Computed values

1. delafossite RhCuO₂, biaxially strained by +1.6% in the (0001) plane, cell otherwise fixed: DFT (r2SCAN) energy relative to the unstrained cell 5.739 meV/atom, mean in-plane stress, positive in tension 5.175 GPa
2. CaC₂-I, uniaxial strain ∥ [110]: -1.5%: PET-OMat-S (machine-learned potential) energy relative to the unstrained cell 1.008 meV/atom, uniaxial stress, positive in tension -1.398 GPa
3. α-AlLiO₂, uniaxial strain ∥ [0001]: -1.5%: rigid-ion Morse (force field) energy relative to the unstrained cell 1.426 meV/atom, uniaxial stress, positive in tension -3.848 GPa
4. MgAgAs-type SnNiHf, (001) in-plane biaxial strain of +2.4%: PET-OMAD-S (machine-learned potential) energy relative to the unstrained cell 16.70 meV/atom, mean in-plane stress, positive in tension 5.851 GPa
5. Li3Sb (Fm-3m), +1.6% biaxial strain in the (001) plane: CHGNet 0.3.0 (machine-learned potential) energy relative to the unstrained cell -0.885 meV/atom, mean in-plane stress, positive in tension -0.330 GPa
6. ZnO (F-43m), -1.2% biaxial strain in the (001) plane: DFT (PBEsol) energy relative to the unstrained cell 1.132 meV/atom, mean in-plane stress, positive in tension -1.226 GPa
7. zinc-blende ZnSe, uniaxial strain ∥ [111]: -1%: DFT (PBE) energy relative to the unstrained cell 0.641 meV/atom, uniaxial stress, positive in tension -0.806 GPa
8. NaYSe2 (R-3m), -2.4% biaxial strain in the (0001) plane, other dimensions held: DFT (PBEsol) energy relative to the unstrained cell 11.38 meV/atom, mean in-plane stress, positive in tension -3.092 GPa
9. cuprite (Cu₂O), (001) in-plane biaxial strain of +0.5%: PET-OMat-S (machine-learned potential) energy relative to the unstrained cell -0.078 meV/atom, mean in-plane stress, positive in tension -0.155 GPa
10. ordered In₀.₅Al₀.₅N (No. 156), biaxially strained by -3.6% in the (10-10) plane, cell otherwise fixed: DFT (PBE) energy relative to the unstrained cell 42.68 meV/atom, mean in-plane stress, positive in tension -15.31 GPa
11. A7 Sb, uniaxial strain ∥ [1-100]: -0.5%: PBE+D3(BJ) energy relative to the unstrained cell 0.141 meV/atom, uniaxial stress, positive in tension -0.287 GPa
12. CaLi₂GeO₄ (No. 121), biaxially strained by +4.5% in the (001) plane, cell otherwise fixed: DFT (PBE) energy relative to the unstrained cell 29.55 meV/atom, mean in-plane stress, positive in tension 8.189 GPa
13. zinc-blende GaAs (No. 216), uniaxial strain ∥ [110]: -2.4%: DFT (PBEsol) energy relative to the unstrained cell 4.763 meV/atom, uniaxial stress, positive in tension -2.794 GPa
14. Lu (No. 194), uniaxial strain ∥ [0001]: +1%: PET-OMAD-S (machine-learned potential) energy relative to the unstrained cell 0.743 meV/atom, uniaxial stress, positive in tension 0.882 GPa
15. SnSi3 (P-4m2), -2.4% uniaxial strain along [100]: DFT (r2SCAN) energy relative to the unstrained cell 5.977 meV/atom, uniaxial stress, positive in tension -3.467 GPa
16. SnSi₅ (No. 119), (001) in-plane biaxial strain of -3%: DFT (r2SCAN) energy relative to the unstrained cell 20.82 meV/atom, mean in-plane stress, positive in tension -5.190 GPa